DFT results

1. a 6-layer stack of MoS2 in AbA BcB CaC AbA BcB CaC stacking, sites lettered from the bottom, anions in capitals: rev-vdW-DF2 (remark: not checked against measurements) spacing between the facing atomic planes of layers 1 and 2 (from the bottom) 3.016 Å, spacing between the facing atomic planes of layers 2 and 3 (from the bottom) 3.015 Å, spacing between the facing atomic planes of layers 3 and 4 (from the bottom) 3.015 Å, spacing between the facing atomic planes of layers 4 and 5 (from the bottom) 3.015 Å, spacing between the facing atomic planes of layers 5 and 6 (from the bottom) 3.016 Å
2. AbA/CaC/AcA-stacked 3-layer MoSe$_2$, site letters run upward through the stack, cations lowercase and anions uppercase: LDA (remark: not checked against measurements) spacing between the facing atomic planes of layers 1 and 2 (from the bottom) 3.046 Å, spacing between the facing atomic planes of layers 2 and 3 (from the bottom) 3.049 Å
3. a 5-layer stack of WS2 in AbA BcB CbC BcB CbC stacking, sites lettered from the bottom, anions in capitals: LDA (remark: not checked against measurements) spacing between the facing atomic planes of layers 1 and 2 (from the bottom) 2.941 Å, spacing between the facing atomic planes of layers 2 and 3 (from the bottom) 2.950 Å, spacing between the facing atomic planes of layers 3 and 4 (from the bottom) 2.952 Å, spacing between the facing atomic planes of layers 4 and 5 (from the bottom) 2.946 Å
4. stack of α-In2Se3-type In2S3 (fourfold side down), α-In2Se3-type In2S3 (fourfold side up) and α-In2Se3-type In2S3 (fourfold side up) (bottom to top) in AbBcA BaCcB CbAaC stacking, site letters run upward through the stack, cations lowercase and anions uppercase: LDA (remark: not checked against measurements; rough, as the gap is nearly or fully closed) spacing between the facing atomic planes of layers 1 and 2 (from the bottom) 2.742 Å, spacing between the facing atomic planes of layers 2 and 3 (from the bottom) 2.850 Å
5. 8-monolayer-thick WSe$_2$ film with AbA BcB CaC AbA BcB CaC AbA BcB stacking order, site letters run upward through the stack, cations lowercase and anions uppercase: rev-vdW-DF2 (remark: not checked against measurements) spacing between the facing atomic planes of layers 1 and 2 (from the bottom) 3.181 Å, spacing between the facing atomic planes of layers 2 and 3 (from the bottom) 3.183 Å, spacing between the facing atomic planes of layers 3 and 4 (from the bottom) 3.184 Å, spacing between the facing atomic planes of layers 4 and 5 (from the bottom) 3.186 Å, spacing between the facing atomic planes of layers 5 and 6 (from the bottom) 3.184 Å, spacing between the facing atomic planes of layers 6 and 7 (from the bottom) 3.183 Å
6. 4-layer stack of BN in Ab Bc Ca Bc stacking, site letters run upward through the stack, cations lowercase and anions uppercase: rev-vdW-DF2 (remark: not checked against measurements) spacing between the facing atomic planes of layers 1 and 2 (from the bottom) 3.273 Å, spacing between the facing atomic planes of layers 2 and 3 (from the bottom) 3.262 Å, spacing between the facing atomic planes of layers 3 and 4 (from the bottom) 3.273 Å
7. MoS$_2$(bottom)/WS$_2$(middle)/MoS$_2$(top) trilayer in AbA CaC AbA registry, stacking written from the bottom layer up, anion sites capitalized, lattice mismatch fully accommodated by strain: rev-vdW-DF2 (remark: not checked against measurements) spacing between the facing atomic planes of layers 1 and 2 (from the bottom) 3.034 Å, spacing between the facing atomic planes of layers 2 and 3 (from the bottom) 3.034 Å
8. 3-layer stack of InSe in AbbA BccB AbbA stacking, site letters run upward through the stack, cations lowercase and anions uppercase: r2SCAN+rVV10 spacing between the facing atomic planes of layers 1 and 2 (from the bottom) 3.122 Å, spacing between the facing atomic planes of layers 2 and 3 (from the bottom) 3.122 Å